First-principles data

- clean Ru(0001) vs. amorphous SiO2 with 4.1 OH/nm², initial uptake of RuO4 after the inhibitor butyl(dimethylamino)dimethylsilane (100 Pa; a full layer wherever it stays), P_prec = 10 Pa: transition-state theory on optB88-vdW//r2SCAN+rVV10 (no better than guessing on published processes) (remark: r2SCAN+rVV10 missed its lab check on sticking probabilities; first steps on ideal surfaces, not a film's selectivity; one patch of a glass that a learned potential made; the slab has a lower form; this approach missed its lab check on selectivity; uptake on Ru(0001) may be too high; uptake on SiO2 may be too high) log10 of the uptake rate on Ru(0001) over that on SiO2 (150 °C) 7.4, log10 of the uptake rate on Ru(0001) over that on SiO2 (250 °C) 7.4